DFT results

Compound & Space group & System & Functional & Remark & Volume [Å3/atom] \\
\hline
TiSi$_2$O$_6$ & C2 & - & rigid-ion Morse (force field) & - & 14.4 \\
Al7P3As3Sb & Imm2 & - & PBEsol & - & 22.6 \\
Pt$_6$Ru$_2$Cr & C2/m & - & r²SCAN & not the ground state; doubtful & 14.8 \\
Mg3S2Se & P63mc & at 2 GPa & MACE-MPA-0 (machine-learned potential) & - & 23.7 \\